DFT results

Q: What does RPBE on r2SCAN geometries give for the recoil ejection of F from the surface of Si(110), with one H on each top Si atom, then modified (H replaced by F: 9.6 per nm²) (kick along the outward normal to the F atom, which has 1 F-Si bond to the surface and lies 0.05 Å below the highest atom, 1.25 nm² cell at 0 K) (remark: the same calculation in r2SCAN missed its lab check on differences between elements' cohesive energies)?
A: The neutral F removal energy at frozen geometry is 5.40 eV.

Task: estimate the RPBE on r2SCAN geometries result for the recoil ejection of F from the surface of rearranged form of fluorinated wurtzite ZnO(10-10), with F (F knocked outward at 0° to the surface normal, no atom higher, 2 F-Zn bonds to the substrate, 1.34 nm² supercell at 0 K) (remark: not checked against measurements).
Answer: neutral F removal energy at frozen geometry 4.99 eV

Task: estimate the HSE06 on r2SCAN geometries result for the recoil ejection of HfF4 from the surface of rearranged form of bare monoclinic HfO2(001), then modified (O replaced by 2 F: 11.4 per nm²) (kick along the outward normal to the group HfF4 as a whole with ligands that it shared with its neighbours, which has 2 Hf-O, 1 Hf-F and 4 F-Hf bonds to the surface and whose Hf lies 1.22 Å below the highest atom, 1.06 nm² cell at 0 K) (remark: not checked against measurements).
Answer: rigid separation energy of neutral HfF4 from the surface (no atoms relaxed) 13.02 eV

Q: What does RPBE on r2SCAN geometries give for the recoil ejection of H from the surface of GaN(0001), with H on three in four of the top Ga atoms (outermost H atom with 1 H-Ga bond to the surface, recoil along the outward surface normal, 1.05 nm² cell, 0 K) (remark: not checked against measurements)?
A: The neutral H removal energy at frozen geometry is 3.31 eV.

Task: estimate the r2SCAN+rVV10 on r2SCAN geometries result for the recoil ejection of SiF2 from the surface of reconstructed a-Si3N4 surface with NH2 and NH groups, further modified with 6.9 HF per nm² (COM kick to SiF2 along the outward normal, 2 Si-N bonds to slab, group's Si at depth 3.41 Å from topmost atom, A_cell = 1.16 nm², T = 0 K) (remark: not checked against measurements; a learned potential made the glass).
Answer: rigid separation energy of neutral SiF2 from the surface (no atoms relaxed) 8.88 eV

Task: estimate the r2SCAN meta-GGA result for the recoil ejection of GeHSiF3 from the surface of H-passivated Si0.5Ge0.5(100)-2×1 (one H on every dimer atom) after an uptake of 3.3 HF/nm² (COM kick to GeHSiF3 along the outward normal, 2 Ge-Ge bonds to slab, group's Ge at depth 3.13 Å from topmost atom, A_cell = 1.22 nm², T = 0 K) (remark: not checked against measurements).
Answer: rigid separation energy of neutral GeHSiF3 from the surface (no atoms relaxed) 4.27 eV

Task: estimate the r2SCAN meta-GGA result for the recoil ejection of AlH from the surface of initially clean Al(111) with 10.9 H atoms added per nm² (kick away from the surface along its normal, on AlH as a whole, 3 Al-Al and 3 Al-H anchoring bonds, Al 1.58 Å below the topmost atom, 0.83 nm² cell, 0 K) (remark: this method missed its lab check on differences between elements' cohesive energies).
Answer: rigid separation energy of neutral AlH from the surface (no atoms relaxed) 4.69 eV

Q: What does PBEsol on r2SCAN geometries give for the recoil ejection of Ti from the surface of (100) surface of TiN, initially bare, where 5.6 N per nm² are each replaced by 2 O (kick along the outward normal to the Ti atom, which has 1 Ti-N and 4 Ti-O bonds to the surface and is outermost, 0.71 nm² cell at 0 K) (remark: not checked against measurements; the free atom's calculated spin isn't the real one's)?
A: The neutral Ti removal energy at frozen geometry is 16.10 eV.

Task: estimate the r2SCAN+rVV10 on r2SCAN geometries result for the recoil ejection of MoF from the surface of F-substituted monolayer MoS2 (2.9 F per nm² on S sites) (Mo at z_top − 1.51 Å (z_top = highest atom), MoF kicked as one unit along the outward normal with its shared ligands, bonded to the surface via 3 Mo-S, 2 Mo-F and 1 F-Mo, A = 1.40 nm², T = 0 K) (remark: not checked against measurements).
Answer: rigid separation energy of neutral MoF from the surface (no atoms relaxed) 8.69 eV

Task: estimate the r2SCAN meta-GGA result for the recoil ejection of F from the surface of (100) surface of MgO, initially bare, where 5.7 O per nm² are each replaced by 2 F (F knocked outward at 0° to the surface normal, no atom higher, 3 F-Mg bonds to the substrate, 1.41 nm² supercell at 0 K) (remark: not checked against measurements).
Answer: neutral F removal energy at frozen geometry 7.66 eV

Task: estimate the r2SCAN meta-GGA result for the recoil ejection of H from the surface of bare α-quartz SiO2(0001) surface, its dangling bonds closed by Si–O–Si bridges, with HCl added (3.5 per nm²) (outermost H atom with 1 H-O bond to the surface, recoil along the outward surface normal, 1.44 nm² cell, 0 K) (remark: not checked against measurements).
Answer: neutral H removal energy at frozen geometry 5.45 eV

Q: What does HSE06 on r2SCAN geometries give for the recoil ejection of AlCl from the surface of reconstructed OH-terminated amorphous Al2O3 after addition of HCl at 0.9 per nm² (kick along the outward normal to the group fragment of 1 Al and 1 Cl as a whole, which has 4 Al-O bonds to the surface and whose Al lies 2.50 Å below the highest atom, 1.11 nm² cell at 0 K) (remark: not checked against measurements; a learned potential made the glass)?
A: The frozen-atom removal energy (to take neutral fragment of 1 Al and 1 Cl far away with every atom frozen) is 12.53 eV.

Q: What does PBEsol on r2SCAN geometries give for the recoil ejection of GeO from the surface of bare p(2×2) buckled-dimer (100) surface of germanium modified by adding 18.8 oxygen atoms per square nanometer (GeO incl. shared ligands, outward surface-normal kick, 3 Ge-O, 1 O-Ge surface bonds, Ge 1.11 Å below the top atom, 1.28 nm² cell, 0 K) (remark: the same calculation in r2SCAN missed its lab check on differences between elements' cohesive energies)?
A: The rigid separation energy of neutral GeO from the surface (no atoms relaxed) is 10.87 eV.

Q: What does r2SCAN meta-GGA give for the recoil ejection of Mo from the surface of initially clean Mo(100) with 5.1 F atoms added per nm² (outward normal recoil of Mo (9 Mo-Mo, 1 Mo-F surface bonds, depth 1.48 Å below the top atom), cell area 0.79 nm², 0 K) (remark: this method missed its lab check on differences between elements' cohesive energies; r2SCAN probably overstates the slab's magnetism)?
A: The neutral Mo removal energy at frozen geometry is 6.80 eV.

Task: estimate the RPBE on r2SCAN geometries result for the recoil ejection of Ga from the surface of rearranged form of bare β-Ga2O3(010) (kick along the outward normal to the Ga atom, which has 4 Ga-O bonds to the surface and lies 0.29 Å below the highest atom, 1.37 nm² cell at 0 K) (remark: not checked against measurements).
Answer: neutral Ga removal energy at frozen geometry 9.94 eV